First-principles data

crystal & space group & system & functional & D(E) averaged from about 0.2 eV below to about 0.2 eV above EF [states/eV per atom] & average band velocity magnitude at EF [10⁵ m/s] & elastic strain energy [meV per atom] & average of the two in-plane principal stresses (tension taken as positive) [GPa] \\
\hline
intermetallic HfZr2 & P6/mmm & (0001) in-plane biaxial strain of -1.5% & HSE06 & 0.516 & 4.106 & 7.941 & -3.847 \\